DFT results

compound  symmetry  case  functional  remark  result
O₈SnTi₃  No. 3  -  rigid-ion Morse (force field)  -  mean atomic volume 10.8 Å³/atom
fergusonite lutetium niobate  No. 15  -  DD-RSH-CAM  -  calculated largest energy gap near the Fermi level 6.330 eV; calculated occupied-unoccupied gap 6.330 eV
AuHg₃Pt₄Zr  No. 42  -  PBEsol  -  mean atomic volume 17.4 Å³/atom
ordered In₀.₆Ga₀.₂Al₀.₂Sb  No. 44  neutral Ga-on-Sb antisite defect (site 3 of 5), vs. pure elements, 30 atoms/cell  HSE06  doubtful: it includes the strain energy of another functional's geometry  formation energy E_f 1.85 eV